First-principles data

an As dangling bond (backed by one As, one Ga and one In) with Se in place of the As near the interface of Al2O3 on As-terminated In0.5Ga0.5As(001) (in In0.5Ga0.5As, 1.3 Å from the lower As-terminated In0.5Ga0.5As(001)/Al2O3 interface (no. 2)) was studied in r2SCAN (remark: one site in one model; not checked against measurements), where its passivation reaction energy (negative if exothermic) exchanging atoms with trigonal Se and grey As (Fermi level at mid-gap of In0.5Ga0.5As) equals -0.78 eV.